{"compound": "Gd2UO6", "space_group": "Immm", "method": "r2SCAN meta-GGA", "spin-spiral energy gain over the lowest collinear state [meV per magnetic atom]": 0.0, "spin-spiral rotation angle per unit length [° per nm]": 0, "spin-spiral turn angle between the closest neighbors that turn, measured from collinear alignment [deg]": 0.00}
{"compound": "TiCo2Pt", "space_group": "Fm-3m", "method": "r2SCAN meta-GGA", "spin-spiral energy gain over the lowest collinear state [meV per magnetic atom]": 0.0, "spin-spiral rotation angle per unit length [° per nm]": 0, "spin-spiral turn angle between the closest neighbors that turn, measured from collinear alignment [deg]": 0.00, "portion of the energy cost of twisting the magnetic order offset by frustrated couplings [%]": 15}
{"compound": "Hf5MnSb2", "space_group": "I4/mcm", "method": "r2SCAN meta-GGA", "spin-spiral energy gain over the lowest collinear state [meV per magnetic atom]": 0.0, "spin-spiral rotation angle per unit length [° per nm]": 0, "spin-spiral turn angle between the closest neighbors that turn, measured from collinear alignment [deg]": 0.00}
{"compound": "MnFeIn2O6", "space_group": "R3m", "method": "r²SCAN+U", "spin-spiral energy gain over the lowest collinear state [meV per magnetic atom]": 9.9, "spin-spiral rotation angle per unit length [° per nm]": 369, "spin-spiral period [Å]": 10, "spin-spiral turn angle between the closest neighbors that turn, measured from collinear alignment [deg]": 62}
{"compound": "Mg5VO6", "space_group": "C2/m", "method": "r²SCAN+U", "spin-spiral energy gain over the lowest collinear state [meV per magnetic atom]": 0.0, "spin-spiral turn angle between the closest neighbors that turn, measured from collinear alignment [deg]": 0.00, "spin-spiral rotation angle per unit length [° per nm]": 0}
{"compound": "FeIn2Ga2O6N", "space_group": "P6_3mc", "method": "r²SCAN+U", "spin-spiral energy gain over the lowest collinear state [meV per magnetic atom]": 23.0, "spin-spiral rotation angle per unit length [° per nm]": 723, "spin-spiral period [Å]": 5, "spin-spiral turn angle between the closest neighbors that turn, measured from collinear alignment [deg]": 60}
{"compound": "Mg3NiO4", "space_group": "Pm-3m", "method": "r²SCAN+U", "spin-spiral energy gain over the lowest collinear state [meV per magnetic atom]": 0.0, "portion of the energy cost of twisting the magnetic order offset by frustrated couplings [%]": 15, "spin-spiral turn angle between the closest neighbors that turn, measured from collinear alignment [deg]": 0.00, "spin-spiral rotation angle per unit length [° per nm]": 0}
{"compound": "HfFeRh2", "space_group": "Fm-3m", "method": "r2SCAN meta-GGA", "spin-spiral energy gain over the lowest collinear state [meV per magnetic atom]": 0.0, "spin-spiral rotation angle per unit length [° per nm]": 0, "spin-spiral turn angle between the closest neighbors that turn, measured from collinear alignment [deg]": 0.00, "portion of the energy cost of twisting the magnetic order offset by frustrated couplings [%]": 25}
{"compound": "orthorhombic CaVO3", "method": "r²SCAN+U", "spin-spiral energy gain over the lowest collinear state [meV per magnetic atom]": 0.0, "portion of the energy cost of twisting the magnetic order offset by frustrated couplings [%]": 15, "spin-spiral turn angle between the closest neighbors that turn, measured from collinear alignment [deg]": 0.00, "spin-spiral rotation angle per unit length [° per nm]": 0}
{"compound": "Fe2WO6", "space_group": "Aea2", "method": "r²SCAN+U", "spin-spiral energy gain over the lowest collinear state [meV per magnetic atom]": 10.2, "spin-spiral rotation angle per unit length [° per nm]": 181, "spin-spiral period [Å]": 20, "spin-spiral turn angle between the closest neighbors that turn, measured from collinear alignment [deg]": 79}
{"compound": "Fe2MoO6", "space_group": "P4_2/mnm", "method": "r²SCAN+U", "spin-spiral energy gain over the lowest collinear state [meV per magnetic atom]": 0.0, "portion of the energy cost of twisting the magnetic order offset by frustrated couplings [%]": 25, "spin-spiral turn angle between the closest neighbors that turn, measured from collinear alignment [deg]": 0.00, "spin-spiral rotation angle per unit length [° per nm]": 0}
{"compound": "CaMg9V5O15", "space_group": "Cm", "method": "r²SCAN+U", "spin-spiral energy gain over the lowest collinear state [meV per magnetic atom]": 7.1, "spin-spiral turn angle between the closest neighbors that turn, measured from collinear alignment [deg]": 48}
{"compound": "Ca2Mg3CdNiS7", "space_group": "R-3m", "method": "r2SCAN meta-GGA", "spin-spiral energy gain over the lowest collinear state [meV per magnetic atom]": 0.0, "spin-spiral turn angle between the closest neighbors that turn, measured from collinear alignment [deg]": 0.00, "spin-spiral rotation angle per unit length [° per nm]": 0}
{"compound": "FeRhO3", "space_group": "R3c", "method": "r²SCAN+U", "spin-spiral energy gain over the lowest collinear state [meV per magnetic atom]": 0.0, "portion of the energy cost of twisting the magnetic order offset by frustrated couplings [%]": 5, "spin-spiral turn angle between the closest neighbors that turn, measured from collinear alignment [deg]": 0.00, "spin-spiral rotation angle per unit length [° per nm]": 0}
{"compound": "Cu3PdO4", "space_group": "Fmmm", "method": "r²SCAN+U", "spin-spiral energy gain over the lowest collinear state [meV per magnetic atom]": 0.0, "spin-spiral rotation angle per unit length [° per nm]": 0, "spin-spiral turn angle between the closest neighbors that turn, measured from collinear alignment [deg]": 0.00, "portion of the energy cost of twisting the magnetic order offset by frustrated couplings [%]": 130}
{"compound": "Ni2Mo3O8", "space_group": "P6_3mc", "method": "r2SCAN meta-GGA", "spin-spiral energy gain over the lowest collinear state [meV per magnetic atom]": 0.0, "spin-spiral rotation angle per unit length [° per nm]": 0, "spin-spiral turn angle between the closest neighbors that turn, measured from collinear alignment [deg]": 0.00}